Calculated properties

1. MgLa2N2 (I4/mmm), Mn substituting for Mg, 1 in 5: DFT (r2SCAN) N(E) within ~0.4 eV of EF 0.328 states/eV per atom, spin polarization P close to the Fermi level -7.35 %, total magnetization of the cell 3.019 μ_B, maximum site-projected spin moment 3.395 μ_B